Computed values

rVV10 gives C4H8N10O8 in P-1, #2 (+1.5% biaxial strain in the (001) plane) a strain energy Es of 0.413 meV/atom and an avg. in-plane stress (+ = tension) of 0.460 GPa.
r2SCAN meta-GGA gives InGa5AsSb5 in P3m1 (+2.4% uniaxial strain along [0001]) a strain energy Es of 5.174 meV/atom and a uniaxial tensile stress (negative in compression) of 2.417 GPa.
HSE06 hybrid DFT gives Cu2Sr2O5 in Pbam, #55 (-1% uniaxial strain along [001]) a strain energy Es of 0.795 meV/atom and a uniaxial tensile stress (negative in compression) of -2.061 GPa.
PET-MAD-S 1.6 (machine-learned potential) predicts that Lu2Cr2C3 in C2/m (-1.6% biaxial strain in the (100) plane) has a strain energy Es of 4.543 meV/atom and an avg. in-plane stress (+ = tension) of -3.691 GPa.
MACE-MPA-0 (machine-learned potential) predicts that Mn3V6TiZr2 in Immm, #71 (-1% uniaxial strain along [001]) has a strain energy Es of 0.867 meV/atom and a uniaxial tensile stress (negative in compression) of -1.969 GPa.
rev-vdW-DF2 predicts that ordered Hg0.4Zn0.6Te in I-4m2, #119 (+3% biaxial strain in the (001) plane, other dimensions held) has a strain energy Es of 14.59 meV/atom and an avg. in-plane stress (+ = tension) of 2.341 GPa.
MACE-MPA-0 (machine-learned potential) predicts that RbSeO2F in P21/m, #11 (+0.8% biaxial strain in the (001) plane) has a strain energy Es of 0.325 meV/atom and an avg. in-plane stress (+ = tension) of 0.282 GPa.
PBEsol+D3(BJ) predicts that ZnCu2GeS2Te2 in C2, #5 (+2.4% biaxial strain in the (001) plane, other dimensions held) has a strain energy Es of 13.05 meV/atom and an avg. in-plane stress (+ = tension) of 3.693 GPa.